According to G0W0 from r2SCAN (with r2SCAN's spin-orbit coupling added), monoclinic Au1 Rb1 Se3 (space group No. 15) has a calculated lowest direct G₀W₀ quasiparticle gap including SOC of 2.34 eV and a calculated G₀W₀+SOC gap difference E_g(direct) − E_g(fundamental) of 0.24 eV.